Simulation summary

BeNi$_{2}$Si in P4/mmm / DFT-HSE06 / density of states within about 0.4 eV of the Fermi level: 0.308 states/eV per atom
fluorite-type cobalt disilicide, Nb replacing Si (Nb$_{\mathrm{Si}}$), 1 in 16 / r2SCAN+SOC / density of states within about 0.4 eV of the Fermi level: 0.367 states/eV per atom
Hf$_{5}$N$_{5}$Sc in P$\bar{1}$ / BEEF-vdW / density of states within about 0.4 eV of the Fermi level: 0.329 states/eV per atom
Al$_{8}$C$_{3}$N$_{4}$ in R$\bar{3}$m, Mg replacing Al (Mg$_{\mathrm{Al}}$) (next to 3 C), 1 in 24 / HISS / density of states within about 0.4 eV of the Fermi level: 0.102 states/eV per atom